Within r2SCAN meta-GGA, AuCu3-type Pd₃La is found to have a compression modulus of 119 GPa.